First-principles data

Compound & Space group & Case & Method & Adsorbate height h_N measured from the film's topmost atom [Å] & Shortest N–Mo adsorbate–substrate distance [Å] \\
\hline
Mo & Im-3m & free-standing 0.67 nm thick (110) film, 3 atomic layers, with 7.1 N atoms/nm² adsorbed in an ordered layer on the top face & r²SCAN & 1.01 & 1.95 \\